At the HSE06 level, Na3SmSc2Te6 (C2/m, no. 12) (remark: 4f levels left out) shows a calculated bandgap energy of 1.51 eV.

At the HSE06 level, C18H12BrN5O (P-1, no. 2) shows a calculated bandgap energy of 4.12 eV.

According to HSE06, TiVO4 (Pm, no. 6) has a calculated bandgap energy of 2.49 eV.

According to HSE06, RuRh2Pt (C2/m, no. 12) has a calculated bandgap energy of 0.00 eV.

At the HSE06 level, CeAc2NiO6 (C2/m, no. 12) shows a calculated bandgap energy of 3.50 eV.

According to HSE06, Rb2CaP4O12 (I-4, no. 82) has a calculated bandgap energy of 7.62 eV.

At the HSE06 level, BaAg2SiF8 (P2/m, no. 10) shows a calculated bandgap energy of 4.21 eV.

According to HSE06, Ti6OS2 (C2/m, no. 12) has a calculated bandgap energy of 0.00 eV.

At the HSE06 level, LaAuAsF (P4/nmm, no. 129) shows a calculated bandgap energy of 0.00 eV.

According to HSE06, NaBeCl3 (P-1, no. 2) has a calculated bandgap energy of 7.09 eV.

According to HSE06, Rb2Co(SO4)2·6H2O Tutton's salt has a calculated bandgap energy of 5.13 eV.

According to HSE06, Na3Li3ZnF8 (R-3m, no. 166) has a calculated bandgap energy of 7.91 eV.